Computed values

Crystal  System  Method  Mass-weighted displacement ΔQ between the charge states (0/-1) [amu^½ Å]  Largest displacement of an atom between the charge states (0/-1) [Å]
gallium arsenide (GaAs)  interstitial N (N_i), M_tot = 1 μ_B at q = 0, M_tot = 0 μ_B at q = -1  HSE06  5.63  0.56